1. amorphous GaZnO_x (Ga/Zn = 2/1), Ga atom (neighbours O at 1.86, 1.87, 1.94, 1.95 and 2.21 Å; nearest metal Ga at 2.73 Å; 2.01 Å from the defect) at an O vacancy holding one H (charge 0; as H on metal; the missing O was bonded to 2 Ga and 1 Zn; nearest metals Ga at 1.9 Å, Ga at 2.0 Å, Zn at 2.1 Å, Ga at 2.6 Å and Zn at 3.1 Å): HSE06 on r²SCAN geometries (remark: not checked against measurements; a learned potential made the glass; this method's Ga and In couplings were 30 to 70% too small in two measured radicals; the isotropic part lacks core polarization; this form is never the stable one in HSE06) isotropic average Tr(A)/3 of the ⁶⁹Ga hyperfine tensor 86.0 MHz, ⁶⁹Ga principal hyperfine coupling (smallest in magnitude) 82.0 MHz, gallium-69 principal hyperfine parameter A of intermediate magnitude 83.0 MHz, largest-magnitude principal component of the gallium-69 hyperfine interaction 93.0 MHz
2. amorphous form of Ga2O3, Ga atom (neighbours O at 1.87, 1.88, 1.89 and 2.28 Å; H at 1.69 Å; nearest metal Ga at 2.83 Å; 1.69 Å from the defect) at an O vacancy holding one H (charge 0; as H on metal; the missing O was bonded to 3 Ga; nearest metals Ga at 1.7 Å, Ga at 2.0 Å, Ga at 2.2 Å, Ga at 3.0 Å and Ga at 3.4 Å): DFT-r2SCAN (remark: not checked against measurements; a learned potential made the glass; this method's Ga and In couplings were 30 to 70% too small in two measured radicals; the isotropic part lacks core polarization; this form is never the stable one in HSE06) isotropic average Tr(A)/3 of the ⁶⁹Ga hyperfine tensor 754 MHz, ⁶⁹Ga principal hyperfine coupling (smallest in magnitude) 727 MHz, gallium-69 principal hyperfine parameter A of intermediate magnitude 730 MHz, largest-magnitude principal component of the gallium-69 hyperfine interaction 806 MHz
3. amorphous InGaZnO4 of low density (5.53 g/cm³), Ga atom (neighbours O at 1.84, 1.86, 1.90 and 1.92 Å; nearest metal In at 3.04 Å; 5.0 Å from the defect) at an O vacancy (charge +1; the missing O was bonded to 1 In, 1 Ga and 1 Zn; nearest metals In at 2.3 Å, Zn at 2.3 Å, Ga at 2.6 Å, Zn at 3.2 Å and Zn at 3.4 Å): HSE06 on r²SCAN geometries (remark: not checked against measurements; a learned potential made the glass; it may ionize in a larger cell; this method's Ga and In couplings were 30 to 70% too small in two measured radicals; the isotropic part lacks core polarization) isotropic average Tr(A)/3 of the ⁶⁹Ga hyperfine tensor 71.1 MHz, ⁶⁹Ga principal hyperfine coupling (smallest in magnitude) 69.2 MHz, gallium-69 principal hyperfine parameter A of intermediate magnitude 69.5 MHz, largest-magnitude principal component of the gallium-69 hyperfine interaction 74.5 MHz
4. amorphous In-Ga oxide (In:Ga = 1:5), Ga atom (neighbours O at 1.91, 1.92, 1.94, 1.96 and 1.97 Å; nearest metal Ga at 3.15 Å; 4.36 Å from the defect) at an O vacancy (charge +1; the missing O was bonded to 4 Ga; nearest metals Ga at 1.9 Å, Ga at 2.2 Å, Ga at 2.3 Å, Ga at 2.4 Å and Ga at 3.5 Å): LAK on r²SCAN geometries (remark: not checked against measurements; a learned potential made the glass; it may ionize in a larger cell; the isotropic part lacks core polarization; this form is never the stable one in HSE06) isotropic average Tr(A)/3 of the ⁶⁹Ga hyperfine tensor 161 MHz, ⁶⁹Ga principal hyperfine coupling (smallest in magnitude) 158 MHz, gallium-69 principal hyperfine parameter A of intermediate magnitude 158 MHz, largest-magnitude principal component of the gallium-69 hyperfine interaction 167 MHz
5. amorphous GaZnO_x (Ga/Zn = 1/5), Ga atom (neighbours O at 1.82, 1.85, 1.90 and 1.92 Å; nearest metal Zn at 2.82 Å; 4.59 Å from the defect) at an O vacancy holding one H (charge 0; as H on metal; the missing O was bonded to 4 Zn; nearest metals Zn at 1.9 Å, Zn at 1.9 Å, Zn at 1.9 Å, Zn at 2.7 Å and Zn at 2.9 Å): HSE06 on r²SCAN geometries (remark: not checked against measurements; a learned potential made the glass; it may ionize in a larger cell; this method's Ga and In couplings were 30 to 70% too small in two measured radicals; the isotropic part lacks core polarization; this form is never the stable one in HSE06) isotropic average Tr(A)/3 of the ⁶⁹Ga hyperfine tensor 46.7 MHz, ⁶⁹Ga principal hyperfine coupling (smallest in magnitude) 45.1 MHz, gallium-69 principal hyperfine parameter A of intermediate magnitude 45.3 MHz, largest-magnitude principal component of the gallium-69 hyperfine interaction 49.7 MHz
6. amorphous Ga-Zn oxide (Ga:Zn = 1:1), Ga atom (neighbours O at 1.82, 1.83, 1.83 and 1.88 Å; nearest metal Ga at 3.03 Å; 2.47 Å from the defect) at interstitial H (charge 0; as H on metal; nearest metals Zn at 1.8 Å, Zn at 1.9 Å, Ga at 2.5 Å, Ga at 3.2 Å and Zn at 3.5 Å): LAK on r²SCAN geometries (remark: a learned potential made the glass; the structure isn't a minimum in HSE06; the isotropic part lacks core polarization; this form is never the stable one in HSE06) isotropic average Tr(A)/3 of the ⁶⁹Ga hyperfine tensor -36.7 MHz, ⁶⁹Ga principal hyperfine coupling (smallest in magnitude) -36.1 MHz, gallium-69 principal hyperfine parameter A of intermediate magnitude -36.6 MHz, largest-magnitude principal component of the gallium-69 hyperfine interaction -37.6 MHz
7. amorphous In-Ga oxide (In:Ga = 3:1), Ga atom (neighbours O at 1.80, 1.81 and 1.90 Å; nearest metal Ga at 3.03 Å; 1.95 Å from the defect) with the most spin in its sphere at an O vacancy (charge +1; the missing O was bonded to 2 In and 1 Ga; nearest metals Ga at 2.0 Å, In at 2.3 Å, In at 2.4 Å, Ga at 2.9 Å and In at 3.5 Å): DFT-r2SCAN (remark: not checked against measurements; a learned potential made the glass; it may ionize in a larger cell; this method's Ga and In couplings were 30 to 70% too small in two measured radicals; the isotropic part lacks core polarization; this form is never the stable one in HSE06) isotropic average Tr(A)/3 of the ⁶⁹Ga hyperfine tensor 1136 MHz, ⁶⁹Ga principal hyperfine coupling (smallest in magnitude) 1097 MHz, gallium-69 principal hyperfine parameter A of intermediate magnitude 1099 MHz, largest-magnitude principal component of the gallium-69 hyperfine interaction 1213 MHz
8. amorphous mixed oxide of indium, gallium and zinc in the atomic proportions 3:2:1, Ga atom (neighbours O at 1.84, 1.85, 1.89 and 1.97 Å; nearest metal In at 3.15 Å; 7.52 Å from the defect) at an O vacancy (charge +1; the missing O was bonded to 1 In, 1 Ga and 1 Zn; nearest metals Zn at 2.1 Å, In at 2.4 Å, Ga at 2.4 Å, Ga at 2.6 Å and Zn at 3.2 Å): DFT-r2SCAN (remark: not checked against measurements; a learned potential made the glass; this method's Ga and In couplings were 30 to 70% too small in two measured radicals; the isotropic part lacks core polarization; this form is never the stable one in HSE06) isotropic average Tr(A)/3 of the ⁶⁹Ga hyperfine tensor 66.2 MHz, ⁶⁹Ga principal hyperfine coupling (smallest in magnitude) 62.6 MHz, gallium-69 principal hyperfine parameter A of intermediate magnitude 62.9 MHz, largest-magnitude principal component of the gallium-69 hyperfine interaction 73.1 MHz
9. amorphous InGaO_x (In/Ga = 1/1), Ga atom (neighbours O at 1.85, 1.85, 1.93 and 1.96 Å; nearest metal In at 3.05 Å; 1.97 Å from the defect) at an O vacancy holding one H (charge 0; as H on metal; the missing O was bonded to 1 In and 2 Ga; nearest metals In at 1.6 Å, Ga at 2.0 Å, Ga at 2.7 Å, Ga at 3.5 Å and In at 3.7 Å): DFT-r2SCAN (remark: not checked against measurements; a learned potential made the glass; this method's Ga and In couplings were 30 to 70% too small in two measured radicals; the isotropic part lacks core polarization; this form is never the stable one in HSE06) isotropic average Tr(A)/3 of the ⁶⁹Ga hyperfine tensor 109 MHz, ⁶⁹Ga principal hyperfine coupling (smallest in magnitude) 89.0 MHz, gallium-69 principal hyperfine parameter A of intermediate magnitude 93.0 MHz, largest-magnitude principal component of the gallium-69 hyperfine interaction 144 MHz
10. amorphous InGaO_x (In/Ga = 1/2), Ga atom (neighbours O at 1.87, 1.88, 1.90, 1.96 and 2.12 Å; nearest metal Ga at 2.93 Å; 2.51 Å from the defect) at interstitial H (charge 0; as H on metal; nearest metals Ga at 2.1 Å, Ga at 2.5 Å, In at 2.5 Å, Ga at 2.6 Å and Ga at 3.1 Å): LAK on r²SCAN geometries (remark: a learned potential made the glass; the isotropic part lacks core polarization; this form is never the stable one in HSE06) isotropic average Tr(A)/3 of the ⁶⁹Ga hyperfine tensor -37.1 MHz, ⁶⁹Ga principal hyperfine coupling (smallest in magnitude) -35.9 MHz, gallium-69 principal hyperfine parameter A of intermediate magnitude -37.1 MHz, largest-magnitude principal component of the gallium-69 hyperfine interaction -38.2 MHz
11. amorphous mixed oxide of indium, gallium and zinc in the atomic proportions 4:1:1, Ga atom (neighbours O at 1.80, 1.86 and 1.87 Å; nearest metal Zn at 3.00 Å; 2.33 Å from the defect) with the most spin in its sphere at an O vacancy holding one H (charge 0; as H on metal; the missing O was bonded to 2 In, 1 Ga and 1 Zn; nearest metals Zn at 2.0 Å, In at 2.3 Å, In at 2.3 Å, Ga at 2.3 Å and Ga at 3.3 Å): DFT-r2SCAN (remark: not checked against measurements; a learned potential made the glass; it may ionize in a larger cell; this method's Ga and In couplings were 30 to 70% too small in two measured radicals; the isotropic part lacks core polarization; this form is never the stable one in HSE06) isotropic average Tr(A)/3 of the ⁶⁹Ga hyperfine tensor 964 MHz, ⁶⁹Ga principal hyperfine coupling (smallest in magnitude) 917 MHz, gallium-69 principal hyperfine parameter A of intermediate magnitude 922 MHz, largest-magnitude principal component of the gallium-69 hyperfine interaction 1052 MHz
12. amorphous mixed oxide of indium, gallium and zinc in the atomic proportions 1:2:1, Ga atom (neighbours O at 1.80, 1.81 and 1.83 Å; nearest metal In at 2.79 Å; 1.89 Å from the defect) with the most spin in its sphere at an O vacancy (charge +1; the missing O was bonded to 1 In, 1 Ga and 1 Zn; nearest metals Ga at 1.9 Å, In at 2.1 Å, Zn at 2.1 Å, Zn at 3.4 Å and Ga at 3.5 Å): HSE06 on r²SCAN geometries (remark: not checked against measurements; a learned potential made the glass; this method's Ga and In couplings were 30 to 70% too small in two measured radicals; the isotropic part lacks core polarization; this form is never the stable one in HSE06) isotropic average Tr(A)/3 of the ⁶⁹Ga hyperfine tensor 844 MHz, ⁶⁹Ga principal hyperfine coupling (smallest in magnitude) 794 MHz, gallium-69 principal hyperfine parameter A of intermediate magnitude 796 MHz, largest-magnitude principal component of the gallium-69 hyperfine interaction 941 MHz
13. amorphous mixed oxide of indium, gallium and zinc in the atomic proportions 1:1:2, Ga atom (neighbours O at 1.78, 1.83, 1.86 and 1.90 Å; nearest metal Ga at 2.78 Å; 2.56 Å from the defect) at interstitial H (charge 0; as H on metal; nearest metals Zn at 1.7 Å, Zn at 2.0 Å, Ga at 2.6 Å, Ga at 3.3 Å and In at 3.3 Å): HSE06 on r²SCAN geometries (remark: a learned potential made the glass; the structure isn't a minimum in HSE06; this method's Ga and In couplings were 30 to 70% too small in two measured radicals; the isotropic part lacks core polarization; this form is never the stable one in HSE06) isotropic average Tr(A)/3 of the ⁶⁹Ga hyperfine tensor -43.8 MHz, ⁶⁹Ga principal hyperfine coupling (smallest in magnitude) -42.9 MHz, gallium-69 principal hyperfine parameter A of intermediate magnitude -43.3 MHz, largest-magnitude principal component of the gallium-69 hyperfine interaction -45.4 MHz
14. amorphous In-Ga-Zn oxide (In:Ga:Zn = 10:1:1), Ga atom (neighbours O at 1.81, 1.85 and 1.91 Å; nearest metal In at 3.09 Å; 2.0 Å from the defect) with the most spin in its sphere at an O vacancy (charge +1; the missing O was bonded to 2 In and 1 Ga; nearest metals Ga at 2.0 Å, In at 2.3 Å, In at 2.7 Å, Zn at 3.6 Å and Ga at 3.8 Å): DFT-r2SCAN (remark: not checked against measurements; a learned potential made the glass; this method's Ga and In couplings were 30 to 70% too small in two measured radicals; the isotropic part lacks core polarization; this form is never the stable one in HSE06) isotropic average Tr(A)/3 of the ⁶⁹Ga hyperfine tensor 1755 MHz, ⁶⁹Ga principal hyperfine coupling (smallest in magnitude) 1692 MHz, gallium-69 principal hyperfine parameter A of intermediate magnitude 1695 MHz, largest-magnitude principal component of the gallium-69 hyperfine interaction 1878 MHz
15. amorphous GaZnO_x (Ga/Zn = 1/2), Ga atom (neighbours O at 1.82, 1.83, 1.87 and 1.90 Å; nearest metal Zn at 3.03 Å; 4.18 Å from the defect) at interstitial H (charge 0; as H on metal; nearest metals Zn at 1.7 Å, Ga at 1.9 Å, Ga at 2.7 Å, Zn at 2.9 Å and Ga at 2.9 Å): HSE06 on r²SCAN geometries (remark: a learned potential made the glass; the structure isn't a minimum in HSE06; this method's Ga and In couplings were 30 to 70% too small in two measured radicals; the isotropic part lacks core polarization; this form is never the stable one in HSE06) isotropic average Tr(A)/3 of the ⁶⁹Ga hyperfine tensor 18.7 MHz, ⁶⁹Ga principal hyperfine coupling (smallest in magnitude) 14.9 MHz, gallium-69 principal hyperfine parameter A of intermediate magnitude 15.2 MHz, largest-magnitude principal component of the gallium-69 hyperfine interaction 26.0 MHz
16. amorphous Ga-Zn oxide (Ga:Zn = 5:1), Ga atom (neighbours O at 1.82, 1.82, 1.86 and 1.93 Å; nearest metal Ga at 2.82 Å; 3.41 Å from the defect) at an O vacancy (charge +1; the missing O was bonded to 2 Ga and 2 Zn; nearest metals Ga at 2.0 Å, Ga at 2.1 Å, Zn at 2.5 Å, Zn at 2.7 Å and Ga at 3.1 Å): HSE06 on r²SCAN geometries (remark: not checked against measurements; a learned potential made the glass; this method's Ga and In couplings were 30 to 70% too small in two measured radicals; the isotropic part lacks core polarization; this form is never the stable one in HSE06) isotropic average Tr(A)/3 of the ⁶⁹Ga hyperfine tensor 82.0 MHz, ⁶⁹Ga principal hyperfine coupling (smallest in magnitude) 79.0 MHz, gallium-69 principal hyperfine parameter A of intermediate magnitude 80.0 MHz, largest-magnitude principal component of the gallium-69 hyperfine interaction 88.0 MHz
17. amorphous mixed oxide of indium, gallium and zinc in the atomic proportions 2:1:2, Ga atom (neighbours O at 1.81, 1.85, 1.90 and 1.93 Å; nearest metal Zn at 3.09 Å; 4.44 Å from the defect) at an O vacancy (charge +1; the missing O was bonded to 2 Ga and 1 Zn; nearest metals Ga at 1.6 Å, Zn at 2.2 Å, Ga at 2.7 Å, Zn at 2.9 Å and Ga at 3.4 Å): LAK on r²SCAN geometries (remark: not checked against measurements; a learned potential made the glass; the isotropic part lacks core polarization; this form is never the stable one in HSE06) isotropic average Tr(A)/3 of the ⁶⁹Ga hyperfine tensor 82.7 MHz, ⁶⁹Ga principal hyperfine coupling (smallest in magnitude) 78.8 MHz, gallium-69 principal hyperfine parameter A of intermediate magnitude 79.6 MHz, largest-magnitude principal component of the gallium-69 hyperfine interaction 89.5 MHz
18. amorphous mixed oxide of indium, gallium and zinc in the atomic proportions 1:3:6, Ga atom (neighbours O at 1.83, 1.84 and 1.88 Å; nearest metal Ga at 2.78 Å; 1.69 Å from the defect) with the most spin in its sphere at an O vacancy (charge +1; the missing O was bonded to 2 Ga and 1 Zn; nearest metals Ga at 1.7 Å, Ga at 1.8 Å, Zn at 2.6 Å, Zn at 3.2 Å and Ga at 3.3 Å): LAK on r²SCAN geometries (remark: not checked against measurements; a learned potential made the glass; the isotropic part lacks core polarization; this form is never the stable one in HSE06) isotropic average Tr(A)/3 of the ⁶⁹Ga hyperfine tensor 820 MHz, ⁶⁹Ga principal hyperfine coupling (smallest in magnitude) 756 MHz, gallium-69 principal hyperfine parameter A of intermediate magnitude 759 MHz, largest-magnitude principal component of the gallium-69 hyperfine interaction 944 MHz
19. amorphous mixed oxide of indium, gallium and zinc in the atomic proportions 1:4:1, Ga atom (neighbours O at 1.78, 1.85 and 1.85 Å; nearest metal In at 3.01 Å; 1.67 Å from the defect) at an O vacancy (charge +1; the missing O was bonded to 1 In, 1 Ga and 1 Zn; nearest metals Ga at 1.7 Å, In at 2.0 Å, Zn at 2.5 Å, Ga at 3.2 Å and Ga at 3.5 Å): DFT-r2SCAN (remark: not checked against measurements; a learned potential made the glass; this method's Ga and In couplings were 30 to 70% too small in two measured radicals; the isotropic part lacks core polarization; this form is never the stable one in HSE06) isotropic average Tr(A)/3 of the ⁶⁹Ga hyperfine tensor 754 MHz, ⁶⁹Ga principal hyperfine coupling (smallest in magnitude) 701 MHz, gallium-69 principal hyperfine parameter A of intermediate magnitude 705 MHz, largest-magnitude principal component of the gallium-69 hyperfine interaction 856 MHz
20. amorphous mixed oxide of indium, gallium and zinc in the atomic proportions 1:3:2, Ga atom (neighbours O at 1.86, 1.86, 1.89 and 1.98 Å; nearest metal Ga at 2.98 Å; 2.1 Å from the defect) at an O vacancy (charge +1; the missing O was bonded to 1 In and 2 Ga; nearest metals In at 2.1 Å, Ga at 2.1 Å, Ga at 2.8 Å, Ga at 3.2 Å and Ga at 3.3 Å): HSE06 on r²SCAN geometries (remark: not checked against measurements; a learned potential made the glass; it may ionize in a larger cell; this method's Ga and In couplings were 30 to 70% too small in two measured radicals; the isotropic part lacks core polarization; this form is never the stable one in HSE06) isotropic average Tr(A)/3 of the ⁶⁹Ga hyperfine tensor 203 MHz, ⁶⁹Ga principal hyperfine coupling (smallest in magnitude) 194 MHz, gallium-69 principal hyperfine parameter A of intermediate magnitude 194 MHz, largest-magnitude principal component of the gallium-69 hyperfine interaction 222 MHz
21. amorphous mixed oxide of indium, gallium and zinc in the atomic proportions 3:1:2, Ga atom (neighbours O at 1.80, 1.85 and 1.87 Å; nearest metal Zn at 2.78 Å; 1.67 Å from the defect) with the most spin in its sphere at an O vacancy (charge +1; the missing O was bonded to 2 In and 1 Ga; nearest metals Ga at 1.7 Å, In at 2.2 Å, In at 2.4 Å, Ga at 3.2 Å and Zn at 3.4 Å): DFT-r2SCAN (remark: not checked against measurements; a learned potential made the glass; it may ionize in a larger cell; this method's Ga and In couplings were 30 to 70% too small in two measured radicals; the isotropic part lacks core polarization; this form is never the stable one in HSE06) isotropic average Tr(A)/3 of the ⁶⁹Ga hyperfine tensor 1204 MHz, ⁶⁹Ga principal hyperfine coupling (smallest in magnitude) 1145 MHz, gallium-69 principal hyperfine parameter A of intermediate magnitude 1149 MHz, largest-magnitude principal component of the gallium-69 hyperfine interaction 1317 MHz